DFT results

orthorhombic PbFeO(BO3) (Pnma)
functional: BLYP
theoretical band-gap energy: 0.46 eV